Calculated properties

When Sc$_2$In$_3$AlN$_6$ in #6 (-1% uniaxial strain along [100]) is calculated with SevenNet-l3i5 (machine-learned potential), the strain-induced change in total energy is 0.892 meV/atom and the σ (uniaxial, tension positive) is -2.407 GPa.
When Ge$_2$Bi$_2$Te$_5$ in #160 (+0.75% biaxial strain in the (0001) plane) is calculated with rev-vdW-DF2, the strain-induced change in total energy is 0.592 meV/atom and the average in-plane stress (tensile positive) is 0.525 GPa.
When Ga5P2As2Sb in R3m (+3% biaxial strain in the (0001) plane) is calculated with GFN1-xTB (tight binding), the strain-induced change in total energy is 15.98 meV/atom and the average in-plane stress (tensile positive) is 3.323 GPa.
We ran SevenNet-0 (machine-learned potential) on KCrS2 in R-3m (-2.4% biaxial strain in the (0001) plane) and found that its strain-induced change in total energy is 8.341 meV/atom and its average in-plane stress (tensile positive) is -2.753 GPa.
When Ti3AlB in Pm-3m (-2.4% uniaxial strain along [110]) is calculated with SevenNet-0 (machine-learned potential), the strain-induced change in total energy is 2.747 meV/atom and the σ (uniaxial, tension positive) is -2.514 GPa.
When wurtzite CuCl in P63mc (+0.8% uniaxial strain along [1-100]) is calculated with DFT (LDA) (remark: doubtful: it includes the strain energy of another functional's geometry), the strain-induced change in total energy is 1.607 meV/atom.
We ran SevenNet-l3i5+D3(BJ) (machine-learned potential) on GaAlN$_2$ in #8 (-1% biaxial strain in the (001) plane) and found that its strain-induced change in total energy is 2.369 meV/atom and its average in-plane stress (tensile positive) is -3.544 GPa.
When wurtzite gallium phosphide (+1.5% biaxial strain in the (0001) plane, other dimensions held) is calculated with PET-OMat-S (machine-learned potential), the strain-induced change in total energy is 5.738 meV/atom and the average in-plane stress (tensile positive) is 2.820 GPa.